## CoGaAl₂O₆ in Cm, No. 8, F in an interstitial position
the study of a defect (r²SCAN, against HSE06's band edges, with one trapped carrier's self-interaction removed) results
energy of formation of the defect with the Fermi energy at the gap centre, in the growth limit that favours it: 2.31 eV
F_i formation energy (EF at midgap, elemental F reference): -0.49 eV

## TaOBr₃ in P4₂/mnm, No. 136, Zr at the Ta position
the study of a defect (r²SCAN+rVV10, against HSE06's band edges, with one trapped carrier's self-interaction removed) results
energy of formation of the defect with the Fermi energy at the gap centre, in the growth limit that favours it: 1.47 eV